Calculated properties

Q: What does HSE12s+SOC give for hexagonal AgBaSi (P6₃/mmc)?
A: The computed energy gap is 0.00 eV.